Calculated properties

crystal, case, method, remark, result
substitutional Mo on Si sites at the (131) twin boundary of C54-TiSi2, "one impurity atom per 0.73 nm², a being the shortest cell edge and c the longest", RPBE, not checked against measurements; the solute relaxes over 1 Å off that site, "E_seg,min (from a substitutional site in bulk TiSi2, negative if bound) -0.97 eV"
Mn_Ti at the coincidence-site interface between C54 TiSi2(001) and bilayer graphene, "area per solute 0.59 nm², surface cells matched 1:4, θ = 0.1°, ε_graphene = -2.8% and -3.4%, a < b < c convention", rev-vdW-DF2, "not checked against measurements; an idealized interface, with no sites tried inside the graphene", "E_seg,min (from a substitutional site in bulk TiSi2, negative if bound) -0.40 eV"
Si→Ru substitution at the coincident-site-lattice interface of C54 TiSi2(001) and TiN(111) with Ti termination, "Si-site substitution at 1.0 Å from the interface plane, 1.38 nm² of interface per solute atom, supercell of 7:19 surface unit cells, rotated 4.2°, strain on TiN -3.1% and -3.6%, cell setting with a shortest and c longest", r²SCAN, "not checked against measurements; an idealized interface, with no sites tried inside the TiN; may depend strongly on the coverage; the host has moments that may be an artifact; the interface was relaxed in a higher electronic state", "solute segregation energy, referenced to a substitutional site in bulk TiSi2 (negative values favour segregation) -1.26 eV"
S in place of Ti at the coincidence-lattice heterointerface of C54 TiSi2(001) and N-terminated wurtzite AlN(000-1), "substituting on the most compressed Ti site, one solute atom per 0.79 nm², matched at 4:9 surface cells, rotated by 0.1°, AlN strained by 2.5% and 1.9%, with a the shortest axis and c the longest", r²SCAN, "not checked against measurements; an idealized interface, with no sites tried inside the AlN", "solute segregation energy, referenced to a substitutional site in bulk TiSi2 (negative values favour segregation) -1.85 eV"
substitutional Mn_Ti at the coincidence-site interface of C54-structure TiSi2(001) with 3C-SiC(111) terminated by Si, "solute density one per 0.59 nm², 3:7 coincidence cell, 10.7° rotation, SiC strained by 1.6% and 1%, cell setting with a shortest and c longest", r²SCAN, "not checked against measurements; an idealized interface, with no sites tried inside the SiC", "E_seg,min (from a substitutional site in bulk TiSi2, negative if bound) -0.76 eV"
Cl_Si substitutional defect at the coherent heterointerface of C54 TiSi2(001) and α-quartz SiO2(0001) (O-terminated), "substituting for Si on the interface plane, one solute atom per 0.59 nm², matched at 1:1 surface cells, rotated by 0.1°, SiO2 strained by -2.9% and -3.4%, with a the shortest axis and c the longest", r²SCAN, "not checked against measurements; an idealized interface, with no sites tried inside the SiO2; the solute relaxes over 1 Å off that site", "solute segregation energy, referenced to a substitutional site in bulk TiSi2 (negative values favour segregation) -1.39 eV"